the reaction Ir(C2H4)2(acac)* → Ir(CH3C(O)CC(CH3)O)(C2H4)2* + H* on Ir(111) precovered with 6.2 CH3 per nm², 1.61 nm² cell, acac: acetylacetonate | harmonic transition-state theory on r2SCAN+rVV10//rev-vdW-DF2 (remark: the same calculation in rev-vdW-DF2 missed its lab check on clean surfaces' barriers; may be too fast, as any rise to the separated fragments isn't counted) | log10 of the forward rate constant in s⁻¹ at 200 °C: 3.4 | log10 of the forward rate constant in s⁻¹ at 300 °C: 4.6 | log10 of the forward rate constant in s⁻¹ at 400 °C: 5.5 | log10 of the reactive sticking coefficient at 300 °C, neglecting site blocking by the layer: -6.6
reaction Zr(C2H5)CpCl2* + H* → ZrCpCl2* + C2H6* on Al-terminated D023-ZrAl3(110) | harmonic transition-state theory on r2SCAN+rVV10//rev-vdW-DF2 (remark: the same calculation in rev-vdW-DF2 missed its lab check on barriers; a bond is so stretched that an adsorbate may be little more than its pieces; the barrier may be far too high, as the path may not begin at the reactant's lowest pose; the path may not begin at the reactant's pose) | common logarithm of the rate constant of the forward reaction in s⁻¹ per site, at 200 °C and unit coverages: 4.4 | common logarithm of the rate constant of the forward reaction in s⁻¹ per site, at 300 °C and unit coverages: 5.9 | common logarithm of the rate constant of the forward reaction in s⁻¹ per site, at 400 °C and unit coverages: 6.9
dissociation of adsorbed cyclo[CH2CH2CH2CH2CH2CH] into cyclo[CH2CH2CH2CH2CHCH]* and H* on Pt(111) | harmonic transition-state theory on rev-vdW-DF2 (remark: this method missed its lab check on barriers) | log10 of the forward rate constant in s⁻¹ at 200 °C: 5.5 | log10 of the forward rate constant in s⁻¹ at 300 °C: 6.9 | log10 of the forward rate constant in s⁻¹ at 400 °C: 7.8 | log₁₀(k_−1/s⁻¹), reverse step, per site with θ = 1 for each reacting adsorbate, T = 300 °C: 4.5
H abstraction from HCOOH* forming COOH* and H* on Ru(0001) functionalized with 2.5 acac per nm², 1.59 nm² cell, acac: acetylacetonate | harmonic transition-state theory on RPBE//rev-vdW-DF2 (remark: the saddle is mainly another motion than the bond's breaking; the reactant is unbound in this method, so this means little) | log10 of the forward rate constant in s⁻¹ at 200 °C: 13.0 | log10 of the forward rate constant in s⁻¹ at 300 °C: 13.1 | log10 of the forward rate constant in s⁻¹ at 400 °C: 13.1
reaction Ni(CH2CHCH2)(Cp)* → Ni(Cp)* + CH2CHCH2* on Ni-terminated δ-Ni2Si(100) (axes b < a < c) precovered with 4.8 I per nm², 1.05 nm² surface supercell | harmonic transition-state theory on optB88-vdW//rev-vdW-DF2 (remark: the same calculation in rev-vdW-DF2 missed its lab check on clean surfaces' barriers; a lower path may have been missed; DFT didn't follow the whole path; may be too fast, as any rise to the separated fragments isn't counted) | log10 of the forward rate constant in s⁻¹ at 200 °C: -0.4 | log10 of the forward rate constant in s⁻¹ at 300 °C: 1.8 | log10 of the forward rate constant in s⁻¹ at 400 °C: 3.3 | log10 of the reactive sticking coefficient at 300 °C, neglecting site blocking by the layer: -7.1
the reaction SiBrN(CH3)2* → N(CH3)2* + SiBr* on Si-terminated Mo5Si3(110) | harmonic transition-state theory on r2SCAN+rVV10//rev-vdW-DF2 (remark: the same calculation in rev-vdW-DF2 missed its lab check on barriers) | log10 of the forward rate constant in s⁻¹ at 200 °C: 1.3 | log10 of the forward rate constant in s⁻¹ at 300 °C: 3.1 | log10 of the forward rate constant in s⁻¹ at 400 °C: 4.4 | log₁₀(k_−1/s⁻¹), reverse step, per site with θ = 1 for each reacting adsorbate, T = 300 °C: 0.8
reaction Ru(C6H6)(chd)* → Ru(chd)* + C6H6* on Al-terminated RuAl(100) precovered with 22.3 Ru per nm², 1.61 nm² cell, chd: 1,3-cyclohexadiene | harmonic transition-state theory on r2SCAN+rVV10//rev-vdW-DF2 (remark: the same calculation in rev-vdW-DF2 missed its lab check on clean surfaces' barriers; the surface itself rearranges; may include the slab's own magnetism; an adsorbate's ring lies on the surface, and has nearly left its metal; it may split as it lands; the saddle has no imaginary mode on a rigid slab; the program warned about an electronic state; the search may have missed a lower arrangement of the layer; an earlier saddle may be higher; may be too fast, as any rise to the separated fragments isn't counted) | log10 of the forward rate constant in s⁻¹ at 200 °C: 9.4 | log10 of the forward rate constant in s⁻¹ at 300 °C: 9.9 | log10 of the forward rate constant in s⁻¹ at 400 °C: 10.3
the reaction SiClCH2CHCH2* → SiCH2CHCH2* + Cl* on Co/Si-terminated CoSi2(110) | harmonic transition-state theory on optB88-vdW//rev-vdW-DF2 (remark: the same calculation in rev-vdW-DF2 missed its lab check on barriers; the surface itself rearranges) | log10 of the forward rate constant in s⁻¹ at 200 °C: 4.2 | log10 of the forward rate constant in s⁻¹ at 300 °C: 5.9 | log10 of the forward rate constant in s⁻¹ at 400 °C: 7.1
the reaction AlH(acac)* → AlH* + acac* on Al-terminated NiAl(100), acac: acetylacetonate | harmonic transition-state theory on rev-vdW-DF2 (remark: this method missed its lab check on barriers) | log10 of the forward rate constant in s⁻¹ at 200 °C: 4.8 | log10 of the forward rate constant in s⁻¹ at 300 °C: 6.3 | log10 of the forward rate constant in s⁻¹ at 400 °C: 7.4 | log₁₀(k_−1/s⁻¹), reverse step, per site with θ = 1 for each reacting adsorbate, T = 300 °C: 4.7
formation of SiHI2* and H* from SiH2I2* on the Co/Si-terminated CoSi(100) slab with I preadsorbed at an areal density of 5.1 nm⁻², 1.17 nm² surface supercell | harmonic transition-state theory on RPBE//rev-vdW-DF2 (remark: it may split as it lands; the layer rearranges into a higher form than its reference, and a lower one may exist; the search may have missed a lower arrangement of the layer; the reactant is unbound in this method, so this means little) | log10 of the forward rate constant in s⁻¹ at 200 °C: -3.8 | log10 of the forward rate constant in s⁻¹ at 300 °C: -0.9 | log10 of the forward rate constant in s⁻¹ at 400 °C: 1.2
the reaction SiCl2OCH(CH3)2* → SiClOCH(CH3)2* + Cl* on Si/Ti-terminated Ti5Si3(0001) | harmonic transition-state theory on optB88-vdW//rev-vdW-DF2 (remark: the same calculation in rev-vdW-DF2 missed its lab check on barriers; the program warned about an electronic state; further bonds break past the saddle) | log10 of the forward rate constant in s⁻¹ at 200 °C: 3.8 | log10 of the forward rate constant in s⁻¹ at 300 °C: 5.4 | log10 of the forward rate constant in s⁻¹ at 400 °C: 6.6 | log₁₀(k_−1/s⁻¹), reverse step, per site with θ = 1 for each reacting adsorbate, T = 300 °C: -6.5
reaction AlH3(N(CH3)3)* → AlH3* + N(CH3)3* on Al/Cu-terminated η2-CuAl(001) (axes b < c < a) | harmonic transition-state theory on RPBE//rev-vdW-DF2 (remark: the saddle has no imaginary mode on a rigid slab) | log10 of the forward rate constant in s⁻¹ at 200 °C: 0.6 | log10 of the forward rate constant in s⁻¹ at 300 °C: 2.9 | log10 of the forward rate constant in s⁻¹ at 400 °C: 4.5 | log₁₀(k_−1/s⁻¹), reverse step, per site with θ = 1 for each reacting adsorbate, T = 300 °C: 3.9 | log₁₀ of the surface reaction probability per collision from the gas phase at 300 °C: -4.5
CH2CHC* → CHCHC* + H* on Al/Cu-terminated θ-CuAl2(101) | harmonic transition-state theory on optB88-vdW//rev-vdW-DF2 (remark: the same calculation in rev-vdW-DF2 missed its lab check on barriers; the surface itself rearranges) | log10 of the forward rate constant in s⁻¹ at 200 °C: 2.1 | log10 of the forward rate constant in s⁻¹ at 300 °C: 4.1 | log10 of the forward rate constant in s⁻¹ at 400 °C: 5.5 | log₁₀(k_−1/s⁻¹), reverse step, per site with θ = 1 for each reacting adsorbate, T = 300 °C: 4.0
the reaction SiCl3F* → SiCl3* + F* on Si-terminated ZrSi2(021) (axes c < a < b) | harmonic transition-state theory on RPBE//rev-vdW-DF2 (remark: a lower path, on which other bonds change too, may exist; DFT didn't follow the whole path; the reactant is unbound in this method, so this means little) | log10 of the forward rate constant in s⁻¹ at 200 °C: -0.3 | log10 of the forward rate constant in s⁻¹ at 300 °C: 1.9 | log10 of the forward rate constant in s⁻¹ at 400 °C: 3.4
CH3C(O)CHC(O)CH3(a) + O(a) → CH3C(O)CHC(CH2)O(a) + OH(a) on the Rh(100) slab, acac: acetylacetonate | harmonic transition-state theory on RPBE//rev-vdW-DF2 | common logarithm of the rate constant of the forward reaction in s⁻¹ per site, at 200 °C and unit coverages: 3.4 | common logarithm of the rate constant of the forward reaction in s⁻¹ per site, at 300 °C and unit coverages: 4.9 | common logarithm of the rate constant of the forward reaction in s⁻¹ per site, at 400 °C and unit coverages: 6.0 | log₁₀(k_−1/s⁻¹), reverse step, per site with θ = 1 for each reacting adsorbate, T = 300 °C: 4.6
AlCl3* dissociation to AlCl2* and Cl* on the Al/Co-terminated CoAl(110) surface at a preadsorbed PF3 coverage of 3.3 nm⁻², 0.91 nm² surface supercell | harmonic transition-state theory on rev-vdW-DF2 (remark: this method missed its lab check on clean surfaces' barriers; may be too fast, as any rise to the separated fragments isn't counted; further bonds break past the saddle) | log10 of the forward rate constant in s⁻¹ at 200 °C: 9.3 | log10 of the forward rate constant in s⁻¹ at 300 °C: 10.0 | log10 of the forward rate constant in s⁻¹ at 400 °C: 10.4 | log10 of the reactive sticking coefficient at 300 °C, neglecting site blocking by the layer: 0.0
Mo(C6H6)2* → Mo(cyclo[CCHCHCHCHCH])(C6H6)* + H* on Mo(321) with 10.8 NH per nm² already adsorbed, 1.67 nm² surface supercell | harmonic transition-state theory on optB88-vdW//rev-vdW-DF2 (remark: the same calculation in rev-vdW-DF2 missed its lab check on clean surfaces' barriers; an adsorbed state may be short-lived; it may split as it lands; may be too fast, as any rise to the separated fragments isn't counted) | log10 of the forward rate constant in s⁻¹ at 200 °C: 6.4 | log10 of the forward rate constant in s⁻¹ at 300 °C: 7.5 | log10 of the forward rate constant in s⁻¹ at 400 °C: 8.2
SiH3N(CH3)2* → SiH2N(CH3)2* + H* on Ni/Si-terminated NiSi(111) with 1.9 acac per nm², 1.54 nm² cell, acac: acetylacetonate | harmonic transition-state theory on RPBE//rev-vdW-DF2 (remark: an adsorbed state may be short-lived; the saddle has no imaginary mode on a rigid slab; may be too fast, as any rise to the separated fragments isn't counted; the reactant is unbound in this method, so this means little) | log10 of the forward rate constant in s⁻¹ at 200 °C: 7.1 | log10 of the forward rate constant in s⁻¹ at 300 °C: 8.0 | log10 of the forward rate constant in s⁻¹ at 400 °C: 8.6
reaction AlH3(N(CH3)3)* → AlH3* + N(CH3)3* on Al-terminated Al3Ti(110) precovered with 3.6 N(CH3)2 per nm², 1.4 nm² surface supercell | harmonic transition-state theory on optB88-vdW//rev-vdW-DF2 (remark: the same calculation in rev-vdW-DF2 missed its lab check on clean surfaces' barriers; an adsorbed state may be short-lived; it may split as it lands; getting through the layer probably has a higher barrier; no saddle, as the path falls straight to the products; may be too fast, as any rise to the separated fragments isn't counted) | log10 of the forward rate constant in s⁻¹ at 200 °C: 10.3 | log10 of the forward rate constant in s⁻¹ at 300 °C: 10.3 | log10 of the forward rate constant in s⁻¹ at 400 °C: 10.4
Ta(CH3O)4N* dissociation into Ta(CH3O)4* and N* on the N-terminated ε-TaN(10-11) surface | harmonic transition-state theory on r2SCAN+rVV10//rev-vdW-DF2 (remark: the same calculation in rev-vdW-DF2 missed its lab check on barriers; the saddle has no imaginary mode on a rigid slab; the barrier may be too low, as DFT didn't follow the whole path) | log10 of the forward rate constant in s⁻¹ at 200 °C: 4.1 | log10 of the forward rate constant in s⁻¹ at 300 °C: 5.6 | log10 of the forward rate constant in s⁻¹ at 400 °C: 6.7 | log₁₀(k_−1/s⁻¹), reverse step, per site with θ = 1 for each reacting adsorbate, T = 300 °C: 4.8
reaction Cu(P(CH3)3)(Cp)* + O* → Cu(P(CH3)3)* + cyclo[CH(O)CHCHCHCH]* on Cu(111) | harmonic transition-state theory on rev-vdW-DF2 (remark: this method missed its lab check on barriers; only an estimate, as no saddle converged) | common logarithm of the rate constant of the forward reaction in s⁻¹ per site, at 200 °C and unit coverages: 7.3 | common logarithm of the rate constant of the forward reaction in s⁻¹ per site, at 300 °C and unit coverages: 8.1 | common logarithm of the rate constant of the forward reaction in s⁻¹ per site, at 400 °C and unit coverages: 8.7 | log₁₀(k_−1/s⁻¹), reverse step, per site with θ = 1 for each reacting adsorbate, T = 300 °C: 12.3
the reaction NH3* → NH2* + H* on Si-terminated NbSi2(10-12) precovered with 5.9 N per nm², 1.53 nm² cell | harmonic transition-state theory on RPBE//rev-vdW-DF2 (remark: the surface itself rearranges; the layer rearranges into a lower form than its reference; an adsorbed state may be short-lived; the layer has a lower arrangement that the search missed; counts from the reactant's rearranged layer; the top may be too high, as its layer is in a higher form than the reactant's) | log10 of the forward rate constant in s⁻¹ at 200 °C: -0.1 | log10 of the forward rate constant in s⁻¹ at 300 °C: 2.0 | log10 of the forward rate constant in s⁻¹ at 400 °C: 3.5
reaction SiH3CH3* → CH3* + SiH3* on Si-terminated tetragonal WSi2(112) precovered with 4.8 CH3 per nm², 1.24 nm² surface supercell | harmonic transition-state theory on optB88-vdW//rev-vdW-DF2 (remark: the same calculation in rev-vdW-DF2 missed its lab check on clean surfaces' barriers; the surface itself rearranges; the layer rearranges into a higher form than its reference, and a lower one may exist; DFT didn't follow the whole path; further bonds break past the saddle) | log10 of the forward rate constant in s⁻¹ at 200 °C: -9.6 | log10 of the forward rate constant in s⁻¹ at 300 °C: -6.1 | log10 of the forward rate constant in s⁻¹ at 400 °C: -3.6 | log₁₀(k_−1/s⁻¹), reverse step, per site with θ = 1 for each reacting adsorbate, T = 300 °C: 3.6 | log10 of the reactive sticking coefficient at 300 °C, neglecting site blocking by the layer: -18.7
the reaction Ir(CH3C(O)CHC(CH2)O)(acac)* → Ir(acac)* + CH3C(O)CHC(CH2)O* on Si-terminated IrSi(011) (axes b < a < c), acac: acetylacetonate | harmonic transition-state theory on rev-vdW-DF2 (remark: this method missed its lab check on barriers; the barrier may be far too high, as the path may not begin at the reactant's lowest pose) | log10 of the forward rate constant in s⁻¹ at 400 °C: 6.6 | log₁₀(k_−1/s⁻¹), reverse step, per site with θ = 1 for each reacting adsorbate, T = 300 °C: -0.6